With PBEsol, we obtain for M'-lutetium tantalate (No. 13) a heat of formation of -3.3 eV/atom.
Calculations on Ge2SSe (No. 166) with rSCAN (remark: doubtful: it includes the strain energy of another functional's geometry) yield a heat of formation of -0.1 eV/atom.
With PBE, we obtain for lead zinc sulfide (PbZn4S5) (No. 119) a heat of formation of -0.7 eV/atom.
Calculations on vanadium molybdenum nitride (VMo7N8) (No. 156) with SevenNet-0 (machine-learned potential) yield a heat of formation of -0.6 eV/atom.
Calculations on iridium nickel silicide (IrNi3Si8) (No. 65) with SevenNet-0 (machine-learned potential) yield a heat of formation of -0.4 eV/atom.
With LDA, we obtain for WNb3Se4Te4 (No. 156) (remark: doubtful: it includes the strain energy of another functional's geometry) a heat of formation of -0.5 eV/atom.
With PBE+D3(BJ), we obtain for SnWS4 (P-6m2) a heat of formation of -0.5 eV/atom.
Calculations on AlBNSb (No. 187) with PET-OMAD-S+D3(BJ) (machine-learned potential) yield a heat of formation of 0.3 eV/atom.
Calculations on Re2Fe3C (P41212) with PBE yield a heat of formation of 0.2 eV/atom.
With PBE, we obtain for Sc2GaAlO6 (P-6m2) (remark: doubtful: it includes the strain energy of another functional's geometry) a heat of formation of -2.9 eV/atom.
With r2SCAN, we obtain for indium gallium aluminum phosphide (InGaAl2P4) (No. 25) a heat of formation of -0.6 eV/atom.
With PET-OMat-S (machine-learned potential), we obtain for TaSiC2 (No. 186) a heat of formation of 0.1 eV/atom.